Computed values

H at the Σ3 (111)[1-10] symmetric tilt grain boundary (coherent twin) in fcc Ir, interstitial, 1.3 solute atoms per nm² / PBEsol+SOC + Landauer transport (remark: the same calculation in r2SCAN missed its lab check on pure metals' clean boundaries; the solute hardly binds there; the solute's site lies off the boundary plane; may not be converged) / RA_doped − RA_clean 0.005 fΩ m² / AR 0.142 fΩ m² / mean electron reflectivity 20.5 % / Landauer conductance divided by cross-sectional area 1.442 ×10¹⁵ S/m²